Calculated properties

Task: estimate the r2SCAN+rVV10 result for cubic V3Ga2N(211) surface (space group P4_132).
Answer: electron work function 4.01 eV